DFT results

Task: estimate the GGA-PBEsol result for Li3Zn2Bi2 (C2/m).
Answer: mean distance from the Zn site to its 5 nearest neighbours 2.738 Å